First-principles data

* a-In2O3, O atom (bonded to 4 In at 2.15 to 2.24 Å) (the lower in coupling of 2 such), melt-quench model no. 3, without defects: HSE06 on r2SCAN geometries (remark: such values missed their lab check; a learned potential made the glass) ¹⁷O quadrupole coupling C_Q (eQV_zz/h) -3.10 MHz
* α-cristobalite SiO2(101) with 4.9 single silanols per nm², C atom (in C6H17N2OZr; bonded to 3 H and N; C-N 1.44 Å) of the adsorbed product of the step O-Zr(NEtMe)3* + H2O → O-Zr(NEtMe)2(OH)* + HNEtMe (earlier: Zr(NEtMe)4 binds at O-H and loses NEtMe as HNEtMe), coverage 0.61 per nm²: r2SCAN on r2SCAN+rVV10 geometries (remark: the product may have lower forms) initial-state Bader charge of C (no core hole) 0.39 e, QTAIM charge of C in the presence of the core hole, including the hole's charge -0.74 e, Bader electrons gained by the adsorbate upon core-hole creation (overestimates the charge transfer) 0.09
* amorphous In-Ga oxide (In:Ga = 1:5), Ga atom (bonded to 4 O; 3.09 Å from the defect) at an O vacancy (charge 0; the missing O was bonded to 2 In and 2 Ga; nearest metals In at 2.0 Å, In at 2.0 Å, Ga at 2.1 Å, Ga at 2.5 Å and Ga at 3.1 Å): r2SCAN (remark: such values missed their lab check; a learned potential made the glass) C_Q(⁷¹Ga) -4.7 MHz, electric-field-gradient (EFG) asymmetry η 0.30
* gas-phase dissociative electron attachment e⁻ + W(O)Me → WMe⁻ + O: ωB97M-V//ωB97X-D3(BJ) (remark: not checked against measurements) thermochemical threshold at 0 K 6.35 eV
* gas-phase DEA reaction POCl3 + e⁻ → PCl3 + O⁻: B2GP-PLYP-D3(BJ)//ωB97X-D3(BJ) (remark: not checked against measurements) thermochemical threshold at 0 K 3.82 eV
* β-trisilicon tetranitride, Rh substitutional on Si, lowest-energy structure taken separately for each charge: HSE06 (remark: the supercell may bias an open shell's anisotropy; a doubtful electronic state; it may have changed its form; not checked against measurements) (+1/0) charge transition level above the VBM at -2% biaxial strain in the (001) plane 1.050 eV
* ligand redistribution NbCl5(g) + SiH(CH3)3(g) → NbHCl4(g) + SiCl(CH3)3(g): PW6B95-D3(BJ)//ωB97X-D3(BJ) (remark: not checked against measurements) ΔrH(298 K) -8.3 kJ/mol
* gas-phase protolysis Ru(dmpd)2 + HCOOH → Ru(HCOO)(dmpd) + Hdmpd, Hdmpd: 2,4-dimethyl-1,3-pentadiene, dmpd: 2,4-dimethylpentadienyl: transition-state theory with Eckart tunneling on r2SCAN-D4//ωB97X-D3(BJ) (remark: the same calculation in ωB97M-V missed its lab check on rates; part of the path wasn't followed, so the barrier may be higher) log10 k at 100 °C (high-pressure limit, k in cm³ molecule⁻¹ s⁻¹) -17.9, log10 k at 200 °C (high-pressure limit, k in cm³ molecule⁻¹ s⁻¹) -17.3, log10 k at 300 °C (high-pressure limit, k in cm³ molecule⁻¹ s⁻¹) -16.8, log10 k at 400 °C (high-pressure limit, k in cm³ molecule⁻¹ s⁻¹) -16.5
* gas-phase dissociative electron attachment e⁻ + AuMe2(PMe3) → AuMe2⁻ + PMe3: PBE0-D3(BJ)//ωB97X-D3(BJ) (remark: not checked against measurements) thermochemical threshold at 0 K -1.37 eV
* MgF2(110), ligand transfer F* + BCl3 → Cl* + BFCl2, which hands Cl to a top Mg atom (originally bonded to 5 F), 1.58 nm² cell: rev-vdW-DF2//r2SCAN+rVV10 (remark: not checked against measurements; the ligand ends on another atom) net reaction energy including product desorption, relative to the separated reactants -0.14 eV
* the aqueous cleavage of the Si-O bond of Si(CH3)2(OH)-OH (a cluster model of a low-k organosilicate) by HF with H3O⁺, 3 further explicit waters, etchant at 1 mol/L, its parts already together, direct path with no adduct: r2SCAN-D4/SMD//B3LYP-D4 (remark: this method missed its lab check) Gibbs energy change ΔG for forming the prereaction complex from the separated reactants at 25 °C 11.0 kJ/mol, Gibbs energy at 25 °C of the activated complex (formation of Si–F, rupture of Si–O, 3 hydrogen transfers) taking the separated reactants as zero 56.4 kJ/mol, product-complex free energy at 25 °C, referenced to the free reactants -13.8 kJ/mol
* amorphous Al2O3 film surface with an areal OH density of 7.2/nm², full inhibitor layer of (3-aminopropyl)triethoxysilane (bound by APTES + OH* → SiC9H22NO3* + H2O), supercell area 1.11 nm², surface density 2.7 molecules per nm²: ωB97M-V//r2SCAN+rVV10 (remark: r2SCAN+rVV10 missed its lab check on layers' densities and losses; another form of the layer is likelier; one patch of a glass that a learned potential made; some protons have moved; the full layer is unfavourable at 200 °C and 100 Pa; the slab has a lower form) mean ΔE_rxn per molecule -0.61 eV, adsorption reaction energy of the weakest-bound molecule in the layer (negative = exothermic) -0.40 eV
* clean (0001) surface of ruthenium, reaction Ru(chd)(CO)3 → C9H7O3Ru* + H* (by C-H scission; Ru(chd)(CO)3 = tricarbonyl(1,3-cyclohexadiene)ruthenium) at a full inhibitor layer of butanal (bound by butanal → C4H7O* + ½ H2; 3.8 per nm²), less one molecule per cell,, in-plane cell area 1.57 nm², pressure of the gas 10 Pa: transition-state theory on optB88-vdW//r2SCAN+rVV10 (remark: not checked against measurements; an unconfirmed saddle; assumes that the H is carried off; the inhibitors move aside, over an unknown barrier; with estimated vibrations) log₁₀ of the net reaction rate per surface site (s⁻¹) at 150 °C, side reactions ignored -3.2, log₁₀ of the net reaction rate per surface site (s⁻¹) at 250 °C, side reactions ignored -3.3, log₁₀ of the net reaction rate per surface site (s⁻¹) at 350 °C, side reactions ignored -3.4
* Si(111) with one F bonded to every outermost Si atom, etch step (*Si)3SiF + CF2(g) → (*Si)2SiF-CF2-*Si (CF2 inserting into the Si-Si back bond), surface area of 1.15 nm² per cell: ωB97M-V//r2SCAN+rVV10 with a CCSD(T) cluster correction (remark: not checked against measurements) ΔE_ads before reaction (negative if bound) -0.16 eV, energy of reaction, separated reactants to product -0.90 eV
* the aqueous cleavage of the Ga-As bond of GaCl2(H2O)-AsH2 (a cluster model of GaAs) by HBr, 3 further explicit waters, etchant at 1 mol/L, its parts already together, a path on which the metal first binds the new group: LC-ωPBE-D3(BJ)/SMD//B3LYP-D4 (remark: this method missed its lab check; in ωB97M-V/SMD it lies below a neighboring minimum, so is no barrier from that side; includes the metal's uptake of water; the metal may hold too few waters) Gibbs free energy of TS3 (Ga-As bond cleavage) relative to the separated reactants at 25 °C -2.8 kJ/mol
* gaseous SFCl, name: chlorofluorosulfur: ωB97M-V without VV10//ωB97X-D3(BJ) (remark: not checked against measurements) average static electronic dipole polarizability 5.58 Å^3
* amorphous MoO3 with 4.1 OH per nm² (a model of molybdenum's native oxide), reaction O-H* + HfCl4 → O-HfCl3* + HCl at a full inhibitor layer of 3-hexyne (bound by hexyne + H* → C6H11*; 2.7 per nm²), 1.46 nm² cell: optB88-vdW//r2SCAN+rVV10 (remark: not checked against measurements; from a constrained structure, not a true saddle; one patch of a glass that a learned potential made; the products lie above the transition state) TS energy relative to separated reactants -0.25 eV, change in transition-state energy due to the inhibitor (inhibited − uninhibited, most favorable site on each) 0.41 eV
* Zn(C2H5)Cl on the (111) surface of iridium: detailed balance with unit sticking on rev-vdW-DF2 (remark: this method missed its lab check on binding energies; a bond is so stretched that an adsorbate may be little more than its pieces; some starts fell apart, so it may be short-lived) log10 of the desorption rate constant in s⁻¹ at 200 °C -0.7, log10 of the desorption rate constant in s⁻¹ at 300 °C 2.2, log10 of the desorption rate constant in s⁻¹ at 400 °C 4.1
* perovskite superlattice with SrTiO3 and SrZrO3 layered parallel to the (110) plane, 1 and 1 cation planes in turn, stress-free, space group P21, pseudocubic axes a ≤ b, single domain at 0 K and fixed strain: LDA (remark: the same calculation in r2SCAN+rVV10 missed its lab check; the cell is polar, so this may be a frozen ferroelectric's response; omits the quantum motion that keeps real SrTiO3 non-polar) mean static dielectric constant ε0 41.5, out-of-plane static relative permittivity 55.2, static dielectric constant along a 51.5, static permittivity in the b direction 46.7, c-axis static dielectric constant 26.2
* reaction Cu(CO)2(g) + e⁻ → Cu(CO)⁺(g) + CO(g) + 2e⁻: CCSD(T)//ωB97X-D3(BJ) (remark: not checked against measurements) thermochemical threshold at 0 K 7.65 eV
* Hf0.5Zr0.5O2 (Pca2₁) doped with Ce at 6.25% of the cation sublattice, uniform cation-plane-crossing switching path through Pbcm (oxygen crosses), (001) film, ε_biax = -2%, one quasirandom Hf15Zr15Ce2O64 cell: PBEsol (remark: the same calculation in r2SCAN+rVV10 missed its lab check; real films switch at far lower fields) intrinsic coercive field from the maximum slope of the switching path, forward 18.4 MV/cm, intrinsic Ec from the steepest slope of the path (backward) 18.3 MV/cm
* gaseous RuH2⁻, quartet, anion of: ruthenium dihydride: ωB97X-D3(BJ) Ru partial atomic charge (Hirshfeld) -0.39 e, Hirshfeld charge per H atom -0.31 e, net Hirshfeld spin population at the Ru site 2.95, per-atom H Hirshfeld spin population 0.03
* N diffusing outward at the Si-terminated (112) surface of MoSi2 (tetragonal), nitrogen at 1.2 atoms/nm², resurfacing from the most favorable site at most 2.15 Å deep to the most favorable surface site: BEEF-vdW on rescaled rev-vdW-DF2 geometries (remark: not checked against measurements) Ea (overall, without ZPE) 0.32 eV
* clean (110) surface of tungsten, reaction [C5H4N]* + Mo(NtBu)2(NMe2)2 → NMe2* + [C5H4N]Mo(NtBu)2(NMe2)* (Mo(NtBu)2(NMe2)2 = bis(tert-butylimido)bis(dimethylamido)molybdenum) at a full inhibitor layer of pyridine (bound by pyridine → C5H4N* + ½ H2; 4.7 per nm²), less one molecule per cell,, A = 1.48 nm² per cell: rev-vdW-DF2//r2SCAN+rVV10 (remark: not checked against measurements) TS energy relative to separated reactants 2.05 eV, activation barrier from the adsorbed state 3.07 eV, reaction energy with the products still adsorbed, referenced to the separated reactants 1.02 eV